the gas-phase dissociation BMe2(OEt) → BMe(OEt) + CH3; r²SCAN-D4//ωB97X-D3(BJ) (remark: not checked against measurements); bond dissociation energy at 0 K: 4.02 eV
gas-phase dissociation Zn(OSiMe3)2⁻ → Zn(OSiMe3)⁻ + OSiMe3; ωB97M-V//ωB97X-D3(BJ) (remark: not checked against measurements); dissociation energy at 0 K: 3.20 eV
Sb adsorbed on free-standing single-layer 2H-MoTe$_2$; rev-vdW-DF2 (remark: not checked against measurements); binding energy of the free neutral atom to the sheet (positive if bound): 0.58 eV
gaseous Zr(SiH3)4⁻, doublet, anion of: tetrakis(silyl)zirconium; ωB97X-D3(BJ); zero-point energy: 2.523 eV
an S vacancy near the interface of amorphous SiO2 on monolayer MoS2, 1.5 Å into the monolayer MoS2 from interface 2, at a site bonded to 3 Mo; HSE06+D3(BJ) (remark: one site in one model; this method missed its lab check); isotropic Mo-95 hyperfine coupling of the atom with the most spin (charge state -2): 34.8 MHz
monoclinic hafnia [P2$_1$/c], defect pair of an O vacancy defect and a Sn dopant on a Hf site (v$_{O}$–Sn$_{Hf}$), in its lowest form at each charge; r2SCAN meta-GGA (remark: not checked against measurements); lowest principal value of the elastic dipole (positive if it expands the crystal) (charge 0): -3.2 eV; middle principal value of the elastic dipole (positive if it expands the crystal) (charge 0): 1.1 eV; highest principal value of the elastic dipole (positive if it expands the crystal) (charge 0): 2.6 eV
gas-phase dissociative electron attachment e⁻ + HfEtCl → HfCl + C2H5⁻; PBE0-D3(BJ)//ωB97X-D3(BJ) (remark: not checked against measurements; the spin-orbit correction may lower a closed shell slightly too much); thermochemical threshold energy at 0 K: 3.24 eV
gas-phase dissociation Sn(OMe)4⁺ → Sn(OMe)3⁺ + OCH3; ωB97M-V//ωB97X-D3(BJ) (remark: not checked against measurements); dissociation energy at 0 K: 1.40 eV
bare Cu(100), ordered monolayer of the phosphonic acid C8H19O3P (R-PO(OH)2 → RPO3H* + ½ H2, R = octyl), 4.51 molecules per nm², 2 per cell; rev-vdW-DF2 (remark: this kind of calculation missed its lab check; such changes were mostly too negative); change in work function on coating: -0.85 eV
initially clean GaAs(110) after adsorption of 4.4 Cl atoms per nm², reaction 1/2 Cl2(g) → Cl(surface), 1.35 nm² cell; HSE06//r²SCAN+rVV10 (remark: r2SCAN+rVV10 missed its lab check on metals; a rebuilt layer, which a real surface needn't reach); mean reaction energy (from zero up to this coverage): -1.70 eV; mean reaction energy (from 3.0 per nm² up to this coverage): -1.91 eV
hydroxylated α-Al$_2$O$_3$(0001) with 15.3 × 10¹⁴ bridging OH cm⁻² and 2.9 × 10¹⁴ adsorbed HCl cm⁻², 1.37 nm² cell; r²SCAN+rVV10; shift of the vacuum level from the unmodified surface (against the potential deep in the slab): 2.63 eV
CH$_3$N(C)CH$_2$C(CH)O* → CH$_3$N(C)CH$_2$CO* + CH* on Ni(111); optB88-vdW//rev-vdW-DF2 (remark: the same calculation in rev-vdW-DF2 missed its lab check); activation barrier from the adsorbed reactant: 0.70 eV